Simulation summary

CuFe2Zr6 (Immm); DFT-r2SCAN; Zr 4d orbital occupancy per atom 3.1; mean energy of the filled zirconium 4d states measured from the Fermi level -1.84 eV; Fe 3d orbital occupancy per atom 6.9; mean energy of the filled iron 3d states measured from the Fermi level -1.97 eV; Cu 3d orbital occupancy per atom 9.6; mean energy of the filled copper 3d states measured from the Fermi level -3.27 eV